First-principles data

## MnS2 (#166), freestanding sheet, layer count 3
LDA results
density of states within about 0.2 eV of the Fermi energy: 0.526 states/eV per atom
spin polarisation in the vicinity of the Fermi level: -14.10 %
largest local spin magnetic moment μ_spin: 2.734 μB

## TaAu5 (#12)
HISS results
computed bandgap energy: 0.00 eV

## HfNAt, O_N in a sheet, 1 out of 8
HSE06 results
computed largest energy gap near the Fermi level: 1.747 eV
computed E_gap (HOMO-LUMO): 0.000 eV

## Pd9ZnBi2 (#123), Zn_Pd^× (site 4 of 4), supercell size: 24 atoms
r2SCAN results
average outward relaxation of the first-neighbor shell around the defect: -0.017 Å
largest host-atom relaxation distance: 0.216 Å